{"formula": "Zn at the Σ5 (210)[001] symmetric tilt grain boundary in fcc Ir", "case": "substituting on the most compressed Ir site, one solute atom per 0.83 nm²", "xc": "r2SCAN", "remark": "this method missed its lab check", "E_seg relative to a substitutional site in bulk Ir (negative if bound) [eV]": -0.13}